Calculated properties

| crystal | space group | system | functional | longest distance from Si to its first shell of neighbours [Å] | strain normal to the (010) plane [%] |
|---|---|---|---|---|---|
| SnSiO4 | P2_1 | -0.5% equibiaxial strain in (010) | PBEsol | 1.643 | 0.135 |